* a-SiO2 (4.1 OH/nm²), band of the rock of CH3 bonded to N (mixed with the rock of CH3 bonded to C; the higher in wavenumber of 2 such; 2 modes per cell) at the reacting site after the step O-H* + O-Hf(NEtMe)3* → (O)2Hf(NEtMe)2* + HNEtMe (earlier: Hf(NEtMe)4 binds at O-H and loses NEtMe as HNEtMe), computational cell 1.5 nm² in area: r2SCAN+rVV10 (remark: such values missed their lab check in r2SCAN+rVV10; one small patch, and a learned potential made the glass; the product may have lower forms) position of the band's lowest-lying mode in the harmonic approximation 1239 cm⁻¹, harmonic vibrational frequency of the band's highest mode 1249 cm⁻¹, vibrational wavenumber (harmonic, probing field normal to the surface) 1248 cm⁻¹, harmonic wavenumber for an electric field parallel to the surface 1242 cm⁻¹
* clean Si(111)-2×2 with adatoms, band of the rock of SiH3 bonded to Si (2 modes per cell) at the reacting site after the step Si2H6(g) → Si2H5* + H* (at an adatom and the nearest rest atom (bare Si and bare Si)), 1.5 nm² cell: r2SCAN+rVV10 (remark: the product may have lower forms) position of the band's lowest-lying mode in the harmonic approximation 501 cm⁻¹, harmonic vibrational frequency of the band's highest mode 510 cm⁻¹